Computed values

r²SCAN-L predicts that monoclinic VSCl (C2/m, no. 12) (-1.6% strain applied along the [010] axis) has a calculated band gap E<sub>g</sub> of 0.0 eV.

r2SCAN meta-GGA predicts that cubic WO<sub>3</sub> (Pm-3m, no. 221) (pressure: 20 GPa) has a calculated band gap E<sub>g</sub> of 1.0 eV. Measurements on WO3 (phase not stated) at ambient pressure find a band gap of 2.8 eV (indirect, approximate).

r²SCAN+D3(BJ) gives C8H8Br4 (P21/c) (+0.75% biaxial strain in the (001) plane) a calculated band gap E<sub>g</sub> of 3.5 eV.

HSE06 hybrid DFT predicts that rhombohedral Hg<sub>5</sub>Zn<sub>2</sub>Se<sub>3</sub>Te<sub>4</sub> (R3m, no. 160) has a calculated band gap E<sub>g</sub> of 0.0 eV.